Simulation summary

Task: estimate the PET-OMat-S (machine-learned potential) result for TiNbNi2Zn2 (P-3m1).
Answer: elastic constant C44 42.30 GPa, Poisson's ratio (Hill average) 0.321, longitudinal speed of sound in a polycrystal 5.424 km/s, transverse speed of sound in a polycrystal 2.787 km/s and elastic Debye temperature 387.5 K

Q: What does MACE-MPA-0 (machine-learned potential) give for YPdAu4 (R3m)?
A: The volume is 19.3 Å³/atom.

Q: What does LDA+SOC give for FrLuSe2 (R-3m)?
A: The hole mass (harmonic mean over directions) is 0.334 m_e.

In experiments on Pd2Si (P-62m), the formation enthalpy is -240 kJ/mol (298 K).
Q: What does revTPSS give for Fe2P-type dipalladium silicide (remark: doubtful: it includes the strain energy of another functional's geometry)?
A: The formation energy is -0.76 eV/atom.

Q: What does DFT (r2SCAN) give for B3N2P (I-4m2) (at 6 GPa)?
A: The lattice constant a is 2.765 Å, the lattice constant c is 11.79 Å, the density is 3.369 g/cm³, the mean distance to the nearest neighbour is 1.664 Å, the shortest distance from P to its first shell of neighbours is 1.852 Å and the longest distance from P to its first shell of neighbours is 1.852 Å.

Task: estimate the DFT-PBEsol result for Fr2CuAgS4 (Amm2).
Answer: formation energy -0.50 eV/atom

Q: What does DFT-PBEsol give for Zr2Ti4CuAgN2 (I4/mmm)?
A: The formation energy is -0.86 eV/atom.

Q: What does TM give for MgAl2Se4 (I-42m) (-1.5% biaxial strain in the (001) plane)?
A: The energy relative to the unstrained cell is 3.058 meV/atom and the mean in-plane stress, positive in tension is -1.348 GPa.

Q: What does MS0 give for Cs2Sb2OTe3 (P1)?
A: The hole mass (harmonic mean over directions) is 1.101 m_e.

As measured, unstrained RuAs2 (Pnnm) has an optical gap of 0.8 eV (300 K, direct, approximate).
Task: estimate the hybrid DFT (HSE06) result for marcasite-type ruthenium diarsenide (+2% uniaxial strain along [001]).
Answer: calculated band gap 0.90 eV

Task: estimate the r2SCAN+SOC result for Ti6AlSb2 (P-62m).
Answer: density of states within about 0.2 eV of the Fermi level 0.430 states/eV per atom

Q: What does hybrid DFT (HSE06) give for WBiO4 (Pnc2)?
A: The calculated band gap is 0.00 eV.

Q: What does hybrid DFT (HSE06) give for K2Li2SSe (P4mm)?
A: The calculated band gap is 3.80 eV.

Q: What does vdW-DF3-opt2 give for Pd3Ag (I4/mmm)?
A: The volume is 15.4 Å³/atom.

Q: What does PET-OMat-S (machine-learned potential) give for RhZn2Ga (P63/mmc)?
A: The formation energy is -0.34 eV/atom.

Task: estimate the HSE06+D3(BJ) result for AsS2 (C2/m) (on the lattice of SbS2).
Answer: lowest optical phonon at the zone centre (negative if imaginary) -170.5 cm⁻¹